[DFT (LDA)] 5-layer stack of WS2 in AbA BcB CbC BcB CbC stacking, sites lettered from the bottom, anions in capitals (remark: not checked against measurements): VBM relative to the vacuum level above = -5.299 eV, E_CBM w.r.t. the vacuum above the top surface = -4.360 eV
[rev-vdW-DF2] 5-layer stack of WSe2 in AbA CaC BcB CbC BcB stacking, sites lettered from the bottom, anions in capitals (remark: not checked against measurements): VBM relative to the vacuum level above = -5.059 eV, E_CBM w.r.t. the vacuum above the top surface = -4.036 eV
[rev-vdW-DF2 with spin-orbit coupling] 4L MoS2 in the AbA/CaC/AcA/CbC configuration, sites lettered from the bottom, anions in capitals (remark: not checked against measurements): VBM at Γ relative to the vacuum level above = -5.604 eV, layer-resolved VBM weight (layer 1, numbered bottom to top) = 12 %, layer-resolved VBM weight (layer 2, numbered bottom to top) = 38 %, layer-resolved VBM weight (layer 3, numbered bottom to top) = 38 %, layer-resolved VBM weight (layer 4, numbered bottom to top) = 12 %, CBM energy at 0.53 of the distance from Γ to K, referenced to the top-surface vacuum level = -4.626 eV
[DFT (LDA)] 4-layer stack of BN in Ab Ca Bc Cb stacking, sites lettered from the bottom, anions in capitals (remark: not checked against measurements): VBM relative to the vacuum level above = -6.134 eV, E_CBM w.r.t. the vacuum above the top surface = -2.089 eV